First-principles data

nickel in Fm-3m, #225, freestanding 1.8-nm-thick (111)-oriented thin film, 9-atomic-layer-thick film by PBEsol => density of states at the Fermi level 1.71 states/(eV atom)
iridium in Fm-3m, #225, randomly distributed In_Ir substitutional defects, 12.0 defects per 100 lattice sites by PBEsol => density of states at the Fermi level 0.91 states/(eV atom)
AlCu₃ in Pmmn, #59, freestanding [010]-oriented nanowire, 0.49 nm in diameter,, 8 atoms per axial period (Al₂Cu₆), setting with b longer than a by r2SCAN (remark: magnetic here, unlike the bulk, perhaps spuriously; another spin state competes) => density of states at the Fermi level 0.249 states/(eV atom)
tantalum phosphide in I4₁md, #109, freestanding 0.57-nm-thick (001)-oriented thin film, asymmetric slab of 4 atomic layers, ordered O adlayer (9 atoms/nm²) on the Ta-terminated top surface by PBEsol on rescaled r²SCAN geometries => density of states at the Fermi level (per atom of the conductor) 0.318 states/(eV atom)
titanium disilicide in Fddd, #70, freestanding 0.87-nm-thick (111)-oriented thin film, a the shortest and c the longest lattice parameter, 14-atomic-layer film, Si-terminated top and bottom by a cut 0.28 Å above the next Si layer, O coverage of 4.4 atoms/nm² as an ordered layer on the top face by r2SCAN (remark: partly reconstructed from the ideal cut) => density of states at the Fermi level (per atom of the conductor) 0.488 states/(eV atom)
Cu in Fm-3m, randomly placed W atoms on Cu sites, 2.9 per 100 lattice sites by r²SCAN on PBEsol geometries => density of states at the Fermi level 0.33 states/(eV atom)
tantalum in Im-3m, #229, F atoms randomly occupying interstitial sites, 3.0 defects per 100 lattice sites by LDA on PBEsol geometries => density of states at the Fermi level 1.1 states/(eV atom)
Au in Fm-3m, free-standing 0.71 nm thick (111) film, 3 atomic layers, with 6.8 Cl atoms/nm² adsorbed in an ordered layer on the top face by PBEsol + non-self-consistent spin-orbit coupling on rescaled r²SCAN geometries => density of states at the Fermi level (per atom of the conductor) 0.434 states/(eV atom)
scandium trialuminide in Pm-3m, #221, randomly distributed Cu_Al substitutional defects, 8% of Al sites, equivalent to 5.8 per 100 total lattice sites by LDA on PBEsol geometries => density of states at the Fermi level 0.33 states/(eV atom)